pristine Ni(111), ordered monolayer of the alkyne C20H38 (R-C≡CH → RCC* + ½ H2, R = octadecyl), 4.81 molecules per nm², 1 per cell / r2SCAN+rVV10 on rev-vdW-DF2 geometries (remark: this kind of calculation missed its lab check; such changes were mostly too negative) / change in work function on coating: -1.27 eV
diamond(111) fully terminated by H, one H per top-layer C atom, ordered monolayer of the alkene C12H7F17 (C-H* + R-CH=CH2 → C-CH2CH2R*, R = 1H,1H,2H,2H-perfluorodecyl), 3.65 molecules per nm², 2 per cell / rev-vdW-DF2 (remark: this kind of calculation missed its lab check; such changes were mostly too negative) / change in work function on coating (the step in the vacuum level, with no band bending): 1.19 eV
pristine Mo(110), ordered monolayer of the thiol C6HF5S (R-SH → RS* + ½ H2, R = pentafluorophenyl), 2.86 molecules per nm², 1 per cell / optB88-vdW on rev-vdW-DF2 geometries (remark: this kind of calculation missed its lab check; such changes were mostly too negative; noisy by about 0.05 eV; a packing with broken molecules is lower, so the layer may not last) / change in work function on coating: 0.13 eV
pristine m-ZrO2(001), ordered monolayer of the carboxylic acid C19H38O2 (R-COOH → RCOO* + H*, R = octadecyl, H* on a surface anion), 2.48 molecules per nm², 2 per cell / BEEF-vdW on rev-vdW-DF2 geometries (remark: this kind of calculation missed its lab check; such changes were mostly too negative; the surface may rebuild to a lower form; includes a rearrangement of the surface) / change in work function on coating (the step in the vacuum level, with no band bending): -1.19 eV
pristine GaN(10-10), ordered monolayer of the carboxylic acid C7H6O2 (R-COOH → RCOO* + H*, R = phenyl, H* on a surface anion), 3.04 molecules per nm², 1 per cell / optB88-vdW on rev-vdW-DF2 geometries (remark: this kind of calculation missed its lab check; such changes were mostly too negative) / change in work function on coating (the step in the vacuum level, with no band bending): -1.42 eV
pristine α-Al2O3(1-102), ordered monolayer of the phosphonic acid C8H19O3P (R-PO(OH)2 → RPO3H* + H*, R = octyl, H* on a surface anion), 4.11 molecules per nm², 1 per cell / optB88-vdW on rev-vdW-DF2 geometries (remark: this kind of calculation missed its lab check; such changes were mostly too negative) / change in work function on coating (the step in the vacuum level, with no band bending): -1.17 eV
pristine TiC(100), ordered monolayer of the carboxylic acid C9H18O2 (R-COOH → RCOO* + ½ H2, R = octyl), 5.36 molecules per nm², 1 per cell / r2SCAN+rVV10 on rev-vdW-DF2 geometries (remark: this kind of calculation missed its lab check; such changes were mostly too negative) / change in work function on coating: -0.35 eV
pristine Ru(0001), ordered monolayer of the phosphonic acid C12H27O3P (R-PO(OH)2 → RPO3H* + ½ H2, R = dodecyl), 4.54 molecules per nm², 2 per cell / r2SCAN+rVV10 on rev-vdW-DF2 geometries (remark: this kind of calculation missed its lab check; such changes were mostly too negative) / change in work function on coating: -2.65 eV
bare Al(111), ordered monolayer of the phosphonic acid C18H39O3P (R-PO(OH)2 → RPO3* + H2, R = octadecyl), 4.15 molecules per nm², 2 per cell / BEEF-vdW on rev-vdW-DF2 geometries (remark: this kind of calculation missed its lab check; such changes were mostly too negative; a thicker slab binds a little more weakly) / change in work function on coating: -0.99 eV
pristine RuAl(110), ordered monolayer of the phosphonic acid C11H23O3P (R-PO(OH)2 → RPO3H* + ½ H2, R = undec-10-enyl), 3.99 molecules per nm², 1 per cell / rev-vdW-DF2 (remark: this kind of calculation missed its lab check; r2SCAN+rVV10's magnetism here may be an artefact; such changes were mostly too negative) / change in work function on coating: -0.82 eV
bare AlN(10-10), ordered monolayer of the phosphonic acid C11H25O4P (R-PO(OH)2 → RPO3H* + H*, R = 11-hydroxyundecyl, H* on a surface anion), 3.24 molecules per nm², 1 per cell / rev-vdW-DF2 (remark: this kind of calculation missed its lab check; such changes were mostly too negative; protons moved, so the layer isn't quite the equation's product) / change in work function on coating (the step in the vacuum level, with no band bending): 1.24 eV
bare MgO(100), ordered monolayer of the sulfonic acid C4H10O3S (R-SO3H → RSO3* + H*, R = butyl, H* on a surface anion), 4.55 molecules per nm², 2 per cell / BEEF-vdW on rev-vdW-DF2 geometries (remark: this kind of calculation missed its lab check; such changes were mostly too negative) / change in work function on coating (the step in the vacuum level, with no band bending): 1.46 eV
bare Pt(111), ordered monolayer of the alcohol C12H26O (R-OH → RO* + ½ H2, R = dodecyl), 4.28 molecules per nm², 2 per cell / optB88-vdW on rev-vdW-DF2 geometries (remark: this kind of calculation missed its lab check; such changes were mostly too negative; noisy by about 0.05 eV) / change in work function on coating: -1.01 eV
pristine Cu(110), ordered monolayer of the thiol C4H10S (R-SH → RS* + ½ H2, R = butyl), 4.46 molecules per nm², 2 per cell / r2SCAN+rVV10 on rev-vdW-DF2 geometries (remark: this kind of calculation missed its lab check; without the metal adatoms that real thiolates bind; such changes were mostly too negative; a thicker slab binds a little more weakly) / change in work function on coating: -0.39 eV
pristine Ir(111), ordered monolayer of the thiol C11H24OS (R-SH → RS* + ½ H2, R = 11-hydroxyundecyl), 5.24 molecules per nm², 1 per cell / BEEF-vdW on rev-vdW-DF2 geometries (remark: this kind of calculation missed its lab check; such changes were mostly too negative) / change in work function on coating: -1.92 eV
rutile SnO2, clean (110) surface, ordered monolayer of the phosphonic acid C12H24F3O3P (R-PO(OH)2 → RPO3H* + H*, R = 12,12,12-trifluorododecyl, H* on a surface anion), 2.33 molecules per nm², 1 per cell / optB88-vdW on rev-vdW-DF2 geometries (remark: this kind of calculation missed its lab check; sensitive to the slab's thickness; such changes were mostly too negative; protons moved, so the layer isn't quite the equation's product) / change in work function on coating (the step in the vacuum level, with no band bending): -0.89 eV
bare Ti(0001), ordered monolayer of the thiol C6H6S (R-SH → RS* + ½ H2, R = phenyl), 3.85 molecules per nm², 2 per cell / r2SCAN+rVV10 on rev-vdW-DF2 geometries (remark: this kind of calculation missed its lab check; r2SCAN+rVV10's magnetism here may be an artefact; such changes were mostly too negative; a ring has leant over, and binds through its carbons; a packing with broken molecules is lower, so the layer may not last; without spin, though the layer may be magnetic) / change in work function on coating: -1.71 eV
bare TiN(100), ordered monolayer of the sulfonic acid C8H18O3S (R-SO3H → RSO3* + ½ H2, R = octyl), 3.74 molecules per nm², 1 per cell / rev-vdW-DF2 (remark: this kind of calculation missed its lab check; such changes were mostly too negative) / change in work function on coating: 1.08 eV
adsorbate-free β-phase Ga2O3(010), ordered monolayer of the carboxylic acid C9H18O2 (R-COOH → RCOO* + H*, R = octyl, H* on a surface anion), 4.37 molecules per nm², 3 per cell / optB88-vdW on rev-vdW-DF2 geometries (remark: this kind of calculation missed its lab check; such changes were mostly too negative) / change in work function on coating (the step in the vacuum level, with no band bending): -1.93 eV
wurtzite ZnO, clean (10-10) surface, ordered monolayer of the phosphonic acid C11H23O3P (R-PO(OH)2 → RPO3H* + H*, R = undec-10-enyl, H* on a surface anion), 2.39 molecules per nm², 2 per cell / r2SCAN+rVV10 on rev-vdW-DF2 geometries (remark: this kind of calculation missed its lab check; such changes were mostly too negative; protons moved, so the layer isn't quite the equation's product) / change in work function on coating (the step in the vacuum level, with no band bending): 0.12 eV
pristine Ta(110), ordered monolayer of the alcohol C8H18O (R-OH → RO* + ½ H2, R = octyl), 4.35 molecules per nm², 1 per cell / r2SCAN+rVV10 on rev-vdW-DF2 geometries (remark: this kind of calculation missed its lab check; such changes were mostly too negative) / change in work function on coating: -2.46 eV
bare tetragonal SrTiO3(001), SrO-ended, ordered monolayer of the sulfonic acid C8H18O3S (R-SO3H → RSO3* + H*, R = octyl, H* on a surface anion), 3.3 molecules per nm², 1 per cell / rev-vdW-DF2 (remark: this kind of calculation missed its lab check; such changes were mostly too negative) / change in work function on coating (the step in the vacuum level, with no band bending): 1.38 eV
bare rutile TiO2(110), ordered monolayer of the phosphonic acid C11H25O4P (R-PO(OH)2 → RPO3H* + H*, R = 11-hydroxyundecyl, H* on a surface anion), 3.49 molecules per nm², 2 per cell / optB88-vdW on rev-vdW-DF2 geometries (remark: this kind of calculation missed its lab check; sensitive to the slab's thickness; such changes were mostly too negative; protons moved, so the layer isn't quite the equation's product) / change in work function on coating (the step in the vacuum level, with no band bending): -1.62 eV
pristine Rh(111), ordered monolayer of the thiol C6H5F9S (R-SH → RS* + ½ H2, R = 1H,1H,2H,2H-perfluorohexyl), 3.22 molecules per nm², 2 per cell / r2SCAN+rVV10 on rev-vdW-DF2 geometries (remark: this kind of calculation missed its lab check; such changes were mostly too negative) / change in work function on coating: -0.09 eV
pristine Re(0001), ordered monolayer of the amine C10H6F17N (R-NH2 → RNH2*, R = 1H,1H,2H,2H-perfluorodecyl), 2.54 molecules per nm², 1 per cell / r2SCAN+rVV10 on rev-vdW-DF2 geometries (remark: this kind of calculation missed its lab check; such changes were mostly too negative) / change in work function on coating: -1.39 eV
Si(111), with one H on each top Si atom, ordered monolayer of the alkene C8H3F5 (Si-H* + R-CH=CH2 → Si-CH2CH2R*, R = pentafluorophenyl), 3.91 molecules per nm², 2 per cell / optB88-vdW on rev-vdW-DF2 geometries (remark: this kind of calculation missed its lab check; such changes were mostly too negative) / change in work function on coating (the step in the vacuum level, with no band bending): 1.03 eV
clean θ-TaN(0001) (Ta-terminated), ordered monolayer of the amine C12H27N (R-NH2 → RNH2*, R = dodecyl), 3.84 molecules per nm², 2 per cell / rev-vdW-DF2 (remark: this kind of calculation missed its lab check; such changes were mostly too negative) / change in work function on coating: -2.54 eV
pristine Pd(111), ordered monolayer of the phosphonic acid C18H39O3P (R-PO(OH)2 → RPO3H* + ½ H2, R = octadecyl), 3.81 molecules per nm², 1 per cell / BEEF-vdW on rev-vdW-DF2 geometries (remark: this kind of calculation missed its lab check; r2SCAN+rVV10's magnetism here may be an artefact; such changes were mostly too negative) / change in work function on coating: -0.98 eV
bare monoclinic HfO2(001), ordered monolayer of the phosphonic acid C11H26NO3P (R-PO(OH)2 → RPO3H* + H*, R = 11-aminoundecyl, H* on a surface anion), 2.53 molecules per nm², 2 per cell / r2SCAN+rVV10 on rev-vdW-DF2 geometries (remark: this kind of calculation missed its lab check; such changes were mostly too negative; the surface may rebuild to a lower form; protons moved, so the layer isn't quite the equation's product; includes a rearrangement of the surface) / change in work function on coating (the step in the vacuum level, with no band bending): -1.88 eV
pristine Co(0001), ordered monolayer of the phosphonic acid C12H24F3O3P (R-PO(OH)2 → RPO3H* + ½ H2, R = 12,12,12-trifluorododecyl), 3.81 molecules per nm², 1 per cell / rev-vdW-DF2 (remark: this kind of calculation missed its lab check; such changes were mostly too negative) / change in work function on coating: -0.17 eV
bare CoSi2(111), ending in a Si-Co-Si trilayer, ordered monolayer of the thiol C10H5F17S (R-SH → RS* + ½ H2, R = 1H,1H,2H,2H-perfluorodecyl), 3.28 molecules per nm², 2 per cell / rev-vdW-DF2 (remark: this kind of calculation missed its lab check; such changes were mostly too negative) / change in work function on coating: -0.08 eV
pristine RuO2(110), ordered monolayer of the sulfonic acid C4H10O3S (R-SO3H → RSO3* + H*, R = butyl, H* on a surface anion), 2.55 molecules per nm², 1 per cell / optB88-vdW on rev-vdW-DF2 geometries (remark: this kind of calculation missed its lab check; r2SCAN+rVV10's magnetism here may be an artefact; such changes were mostly too negative; noisy by about 0.05 eV; without spin, though the layer may be magnetic) / change in work function on coating: -0.25 eV